[r²SCAN+rVV10] adsorbate-free wurtzite-type ZnO(10-10), surface Zn atom (bonded to 3 O; 1.0 Å below the adsorbate-free surface's top heavy atom) beside the adsorbed product of the step Hf(NEtMe)4 → Hf(NEtMe)3* + NEtMe*, adsorbed at a surface density of 0.75 × 10¹⁴ per cm² (remark: the product may have lower forms): minimum Zn–O bond length = 1.84 Å, longest Zn–O bond length = 1.93 Å